DFT results

## tetragonal TaON (I4₁md, no. 109)
r2SCAN results
high-frequency dielectric constant: 6.69
ionic contribution to the dielectric constant: 25.2
optical refractive index: 2.59
refractive index anisotropy (Δn): 0.057
R (below E_g): 0.196
electronic polarizability volume: 6.13 Å³ per formula unit

## orthorhombic Al₂Se₂S (Imm2, no. 44)
r2SCAN and r2SCAN+rVV10 results
maximum polar-mode LO frequency ω_LO: 545 cm⁻¹